{"formula": "C occupying one O site near the interface between (001)-oriented bixbyite In2O3 and an amorphous Al2O3 overlayer", "case": "6.2 Å into the bixbyite In2O3 from interface 1", "xc": "HISS", "remark": "one site in one model; a metastable level in HSE06; a nearby site is lower; a lower state of another sort isn't counted; includes a wider rearrangement of the stack; an unsure charge correction; the same calculation in HSE06 missed its lab check", "+4/+3 transition level above the VBM of bixbyite In2O3 [eV]": 3.11}